{"formula": "HfMoCN", "sg": "P3m1", "case": "neutral N-on-C antisite defect, periodic cell with 36 atoms", "xc": "PBEsol", "density of states within about 0.4 eV of the Fermi level [states/eV per atom]": 0.361}
{"formula": "ordered Hf0.5Zr0.5GeSi", "sg": "F222", "xc": "PW91", "density of states within about 0.4 eV of the Fermi level [states/eV per atom]": 0.325}